{"formula": "bare Mo(110) vs. β-Si3N4(0001), σ(OH) = 6.0 nm⁻², σ(NH) = 6.0 nm⁻²", "case": "initial uptake of MoCl5 after the inhibitor (dimethylamino)trimethylsilane (100 Pa; a full layer wherever it stays), gas-phase precursor at a pressure of 10 Pa", "xc": "transition-state theory on rev-vdW-DF2//r²SCAN+rVV10 (no better than guessing on published processes)", "remark": "this method missed its lab check on sticking probabilities; first steps on ideal surfaces, not a film's selectivity; the slab has a lower form; this approach missed its lab check on selectivity; uptake on Mo(110) may be too high; uptake on hydroxylated Si3N4 is rough", "log10 of the uptake rate on Mo(110) over that on hydroxylated Si3N4 at 250 °C": 20.5, "log10 of the uptake rate on Mo(110) over that on hydroxylated Si3N4 at 400 °C": 16.9, "log10 of the uptake rate on Mo(110) over that on hydroxylated Si3N4 at 550 °C": 14.6}